Calculated properties

[r2SCAN+D3(BJ)] trigonal TaSn3S8 (P-3m1, No. 164), -0.5% biaxial strain in the (0001) plane: density of states within about 0.4 eV of the Fermi level = 0.166 states/eV per atom, energy relative to the unstrained cell = 0.636 meV/atom, mean in-plane stress, positive in tension = -0.890 GPa